crystal	theory	remark	result
the reaction SiO* → O* + Si* on Ni-terminated δ-Ni2Si(100) (axes b < a < c)	harmonic transition-state theory on optB88-vdW//rev-vdW-DF2	the same calculation in rev-vdW-DF2 missed its lab check on barriers	log10 of the forward rate constant in s⁻¹ (200 °C) 4.6; log10 of the forward rate constant in s⁻¹ (300 °C) 6.1; log10 of the forward rate constant in s⁻¹ (400 °C) 7.1; log10 of the reaction probability per collision from the gas (300 °C) 0.0
the reaction Rh(CH2CHCH2)2* → Rh(CH2CHCH2)* + CH2CHCH2* on Rh(211)	harmonic transition-state theory on r²SCAN+rVV10//rev-vdW-DF2	the same calculation in rev-vdW-DF2 missed its lab check on barriers; the slab's lower magnetic state isn't used	log10 of the forward rate constant in s⁻¹ (200 °C) 12.6; log10 of the forward rate constant in s⁻¹ (300 °C) 12.7; log10 of the forward rate constant in s⁻¹ (400 °C) 12.8; log10 of the backward rate constant in s⁻¹ (300 °C, per site at unit coverages) 7.0
surface decomposition of AlH(CH3)2Cl* to Al(CH3)2Cl* + H* on the Al termination of Al3Ta(110)	harmonic transition-state theory on RPBE//rev-vdW-DF2	-	log10 of the forward rate constant in s⁻¹ (200 °C) -0.1; log10 of the forward rate constant in s⁻¹ (300 °C) 2.0; log10 of the forward rate constant in s⁻¹ (400 °C) 3.5; log10 of the backward rate constant in s⁻¹ (300 °C, per site at unit coverages) 5.3
*CH3CHCH3 → *CH3CCH3 + *H on the N/Ti-terminated TiN(100) facet	harmonic transition-state theory on RPBE//rev-vdW-DF2	-	log10 of the forward rate constant in s⁻¹ (200 °C) -4.9; log10 of the forward rate constant in s⁻¹ (300 °C) -1.9; log10 of the forward rate constant in s⁻¹ (400 °C) 0.3; log10 of the backward rate constant in s⁻¹ (300 °C, per site at unit coverages) 13.1